Simulation summary

With MACE-MPA-0 (machine-learned potential), we obtain for hexagonal Sc3CoIn in No. 194 a Voigt–Reuss–Hill shear modulus of 33.23 GPa, a modulus of elasticity (Hill average) of 84.47 GPa, a C11 of 98.07 GPa, a C12 of 39.13 GPa, a C13 of 43.01 GPa and a C33 of 107.3 GPa.